Calculated properties

HfW24O50 [P3] by DFT-r2SCAN => bulk modulus 248 GPa
CoV2Se4 [C2/m] by DFT-r2SCAN (remark: without scattering by spins) => lattice thermal conductivity along a at 300 K by the Boltzmann equation in r2SCAN 2.73 W/(m K), lattice thermal conductivity along b at 300 K by the Boltzmann equation in r2SCAN 4.29 W/(m K), lattice thermal conductivity along c at 300 K by the Boltzmann equation in r2SCAN 3.79 W/(m K), mean lattice thermal conductivity with one isotope of each element at 300 K by the Boltzmann equation in r2SCAN 3.69 W/(m K), lattice thermal conductivity in its best direction at 300 K by the Boltzmann equation in r2SCAN 4.29 W/(m K)
Zn₄CdMg₃Si₆As₁₂S₂ [Pmm2] by r2SCANh => calculated band gap with spin-orbit coupling 0.86 eV, density 4.22 g/cm³, energy above competing phases 76 meV/atom
FeWGe [F4̄3m] by r2SCAN+rVV10 => calculated band gap 0.4 eV
GaCsSO₃Cl₃F [P1] by DFT-HSE06 => calculated least direct gap 6.25 eV
HgAs₂O₆ [P3̄1m] by r2SCANh => calculated band gap 2.5 eV
Be₂V₄C₅ [P3̄m1] by DFT-r2SCAN => bulk modulus 290 GPa
BiLa₂SbO₄Se₂ (011) [Amm2] by DFT-r2SCAN => surface energy 0.7 J/m2
W2Se3S [P63/mmc] by r2SCAN+rVV10 => density 8.79 g/cm³, energy above competing phases 1 meV/atom, cohesive energy 5.35 eV/atom
Sc2AlTi4Ge2N10 [P-3m1] by DFT-r2SCAN => energy of formation -1.4 eV/atom
Al₁₁Ga₂NiMg [I4mm] by DFT-r2SCAN => volume 16 Å³/atom
Ti3W4Si4N13 [P-3m1] by DFT-r2SCAN => volume 10 Å³/atom